Calculated properties

Q: What does ωB97M(2)//PBE0-D3(BJ) give for the gas-phase reaction Al(C2H5)2(CH3) → Al(C2H5)2 + CH3 (remark: not checked against measurements)?
A: The reaction enthalpy at 298 K is 350.4 kJ/mol.